Computed values

Q: What does r2SCAN meta-GGA give for Sc2MgO (space group R-3m)?
A: The energy of the lowest plasmon mode is 8.40 eV and the hyperbolic bandwidth is 0.00 eV.

Task: estimate the r²SCAN+rVV10 result for S2Sb3Te2 (space group #12).
Answer: energy of the lowest plasmon mode 16.60 eV and hyperbolic bandwidth 0.59 eV

Q: What does r2SCAN meta-GGA give for D88 pentamolybdenum trisilicide?
A: The energy of the lowest plasmon mode is 22.10 eV and the hyperbolic bandwidth is 0.00 eV.

Task: estimate the r2SCAN meta-GGA result for padmaite (BiPdSe).
Answer: energy of the lowest plasmon mode 16.27 eV

Q: What does r2SCAN meta-GGA give for TaW (space group #227)?
A: The energy of the lowest plasmon mode is 22.76 eV.

Q: What does r2SCAN meta-GGA give for CeP2Pt4 (space group #62)?
A: The energy of the lowest plasmon mode is 15.87 eV and the hyperbolic bandwidth is 0.07 eV.

Q: What does r2SCAN meta-GGA give for Sc4Ag3Al (space group P4/mmm)?
A: The energy of the lowest plasmon mode is 11.81 eV and the hyperbolic bandwidth is 0.00 eV.

Q: What does r2SCAN meta-GGA give for B3NTi3 (space group #63)?
A: The energy of the lowest plasmon mode is 21.81 eV and the hyperbolic bandwidth is 0.00 eV.